Simulation summary

compound	case	functional	remark	result
α-cristobalite SiO2(101) with 4.9 Si-CH3 per nm²	C atom (in C5H8O2; bonded to 2 C and O) of reacted acetylacetone (enol) (turned into C6H11O2 (with CH3 from the slab, on Si)), coverage 0.61 per nm²	HSE06 ΔSCF on r²SCAN+rVV10 geometries	not checked against measurements; other products may be lower	C 1s binding energy shift vs. gas-phase acetylacetone (reference C bonded to O and 2 C, bond lengths to non-H atoms 1.25, 1.43 and 1.50 Å) -1.94 eV
hydroxylated monoclinic HfO2(-111), with 2.3 terminal OH and 2.3 bridging OH per nm²	C atom (in C9H17HfN2O3; bonded to H, 2 C and Hf; one of 5 alike) of the adsorbed product of the step O-Hf(C5H5)(NMe2)2* + O3 → O-Hf(C5H5)(NMe2)(NMeCH2-OOOH)* (earlier: HfCp(NMe2)3 binds at O-H and loses NMe2 as HNMe2), coverage 0.76 per nm²	HSE06 ΔSCF on r²SCAN+rVV10 geometries	not checked against measurements; the product may have lower forms	C 1s CLS (zero at C attached to H, 2 C and Hf in gas-phase Hf(C5H5)(NMe2)3) -0.22 eV